## cubic Sc2O3 (Ia-3), Zr migration by the vacancy mechanism, path: the lowest for long-range travel, on Sc's site, paired with a vacancy of Sc, charge -2
r²SCAN results
remark: not checked against measurements
migration energy ΔEm: 2.93 eV

## amorphous oxide with a metal composition of In:Ga:Zn = 3:2:1, O atom (bonded to 2 In and 1 Ga at 1.86 to 2.16 Å), quenched sample no. 3, free of defects
HSE06 on r²SCAN geometries results
remark: such values missed their lab check; a learned potential made the glass
oxygen-17 quadrupolar coupling C_Q: 5.24 MHz